First-principles data

We ran PBEsol on r2SCAN+rVV10 geometries on a slab model of the monoclinic HfO$_2$ ($\bar{1}$11) surface (P21/c, free-standing, 6 cation layers) (bare, doped with 2 Nd for Hf and 1 O vacancy per 44 Å² cell, dopants in the outermost cation layer) (remark: the same calculation in r2SCAN+rVV10 missed its lab check) and found that its segregation energy from the film's middle (negative if favorable) is -1.381 eV per Nd.